Calculated properties

the silver telluride AgTe2 (space group C2/c, monoclinic) was studied in PBEsol, where its formation energy equals -0.01 eV per atom.
Within HSE06, the sodium aluminum telluride NaAlTe2 (space group I-42d, tetragonal) is found to have a formation energy of -0.83 eV per atom.
Within LDA, Mo3S3Se2Te (space group P3m1) (remark: doubtful: it includes the strain energy of another functional's geometry) is found to have a formation energy of -0.56 eV per atom.
Within r2SCAN+SOC, Mo4Cu intermetallic (space group I4/m, tetragonal) is found to have a formation energy of 0.24 eV per atom.
Within mBEEF, the lanthanum zirconium silicide LaZrSi (space group P4/nmm, tetragonal) is found to have a formation energy of -0.59 eV per atom.
Within optB88-vdW, MgZn2SSe2 (space group Immm, orthorhombic) (remark: doubtful: it includes the strain energy of another functional's geometry) is found to have a formation energy of -0.81 eV per atom.
Ba2AuO4 (space group I4/mmm) was studied in r2SCAN+D4, where its formation energy equals -1.91 eV per atom.
Within HSE06, AuBS2 (space group I-42d, tetragonal) (remark: doubtful: it includes the strain energy of another functional's geometry) is found to have a formation energy of -0.12 eV per atom.